Computed values

According to DFT (PBEsol), Cs2YScS4 (P-3m1) has a calculated smallest direct gap of 2.449 eV.
According to DFT-LDA, FeIrSc2 (P4/mmm, #123) (remark: doubtful: it includes the strain energy of another functional's geometry) has a formation energy of -0.6 eV/atom.
According to MS2, As2CrZr6 (P-62m, #189) (at 20 GPa) has a calculated band gap of 0.0 eV.
At the PET-OMat-S (machine-learned potential) level, Ba2Rh2Zn (R-3m, #166) (ε_biax = +1.6% in the (10-10) plane, all other strains zero) shows an energy relative to the unstrained cell of 1.810 meV/atom and a mean in-plane stress, positive in tension of 0.462 GPa.